Compound & Space group & System & Theory & Theoretical smallest direct gap [eV] \\
\hline
Li₄TiS₃O & No. 36 & - & GGA-PBE & 1.939 \\
3C-germanium carbide & - & - & rSCAN & 3.704 \\
HgCdSeTe & No. 160 & fixed HgZnSeTe cell & HSE & 0.561 \\
K₄ZnP₂ & No. 166 & +4.5% shear deformation between [0001] and [11̄00] & GGA-PBE & 1.016 \\